Calculated properties

We ran HSE06 on monoclinic PbCd2ZnSe4 (Pm) (+1.2% biaxial strain in the (001) plane) and found that its longest distance from Zn to its first shell of neighbours is 2.594 Å and its strain normal to the (001) plane is -0.841 %.
We ran r2SCAN on orthorhombic ordered Cd0.5Zn0.5S0.75Se0.25 (Cmm2) (+3.6% uniaxial strain along [010]) and found that its longest distance from Zn to its first shell of neighbours is 2.483 Å and its mean transverse strain is -1.190 %.
We ran r2SCAN on Ca3ZnO4 (Cmmm) (-2.4% uniaxial strain along [001]) and found that its longest distance from Zn to its first shell of neighbours is 2.435 Å and its mean transverse strain is 0.901 %.
We ran HSE06+D3 on monoclinic ZnAsS3 (C2/m) (+0.5% biaxial strain in the (001) plane) and found that its longest distance from Zn to its first shell of neighbours is 2.589 Å and its strain normal to the (001) plane is -0.205 %.
When orthorhombic Y6Zn3AlGa2 (Immm) (+1.2% uniaxial strain along [001]) is calculated with r2SCAN, the longest distance from Zn to its first shell of neighbours is 3.652 Å and the mean transverse strain is -0.254 %.
When monoclinic Cu4ZnAl (C2/m) (-0.75% biaxial strain in the (100) plane) is calculated with PBEsol, the longest distance from Zn to its first shell of neighbours is 2.646 Å and the strain normal to the (100) plane is 0.748 %.
We ran r2SCAN on orthorhombic ZnSiN2 (Pna21) and found that its longest distance from Zn to its first shell of neighbours is 2.053 Å.
When orthorhombic Hf3Rh6Zn2Ga (Immm) is calculated with r2SCAN, the longest distance from Zn to its first shell of neighbours is 2.707 Å.
When monoclinic Hg3Zn3Se4Te2 (Cm) (at 2 GPa) is calculated with r2SCAN, the longest distance from Zn to its first shell of neighbours is 2.628 Å and the change in volume is -3.525 %.
We ran HSE06 on triclinic ordered ZnGePSb0.5As0.5 (P1) (+0.8% biaxial strain in the (001) plane) and found that its longest distance from Zn to its first shell of neighbours is 2.628 Å and its strain normal to the (001) plane is -0.739 %.
When triclinic Hg2MnZnS2Se2 (P1) is calculated with r2SCAN, the longest distance from Zn to its first shell of neighbours is 2.473 Å.
When orthorhombic ordered Hg0.5Zn0.5S (Pna2_1) (+2% biaxial strain in the (001) plane) is calculated with HSE06, the longest distance from Zn to its first shell of neighbours is 2.389 Å and the strain normal to the (001) plane is -1.385 %.